First-principles data

Q: What does r²SCAN give for Nb₂HfC₂ in No. 71?
A: The modulus of rigidity is 138 GPa and the Young's modulus of elasticity is 341 GPa.

Q: What does r²SCAN give for Sc6Ni2Si in Immm?
A: The modulus of rigidity is 36 GPa and the Young's modulus of elasticity is 95 GPa.

Q: What does r²SCAN give for Hf₂NiN₂ in No. 164?
A: The modulus of rigidity is 29 GPa and the Young's modulus of elasticity is 82 GPa.

Task: estimate the r²SCAN result for FeCo6 in R-3.
Answer: modulus of rigidity 82 GPa and Young's modulus of elasticity 218 GPa

Q: What does r2SCAN+rVV10 give for Cs₃Sb₂Br₉ in No. 164?
A: The modulus of rigidity is 9 GPa and the Young's modulus of elasticity is 22 GPa.

Task: estimate the r²SCAN result for Pt₆Sc₂B in No. 166.
Answer: modulus of rigidity 29 GPa and Young's modulus of elasticity 82 GPa

Q: What does r2SCAN+rVV10 give for PbGa₂Te in No. 122?
A: The modulus of rigidity is 22 GPa and the Young's modulus of elasticity is 56 GPa.

Q: What does r²SCAN give for NiTaP in No. 62?
A: The modulus of rigidity is 106 GPa and the Young's modulus of elasticity is 277 GPa.

Q: What does r²SCAN give for Mn₆LaGe₆ in No. 65?
A: The modulus of rigidity is 55 GPa and the Young's modulus of elasticity is 131 GPa.

Task: estimate the r²SCAN result for InRuLa₃ in No. 194.
Answer: modulus of rigidity 26 GPa and Young's modulus of elasticity 64 GPa

Q: What does GGA-PBEsol give for Y2GaAs in Cmcm?
A: The modulus of rigidity is 44 GPa and the Young's modulus of elasticity is 110 GPa.

Q: What does r2SCAN+rVV10 give for Sn(SCN)F in Pnma?
A: The modulus of rigidity is 8 GPa and the Young's modulus of elasticity is 22 GPa.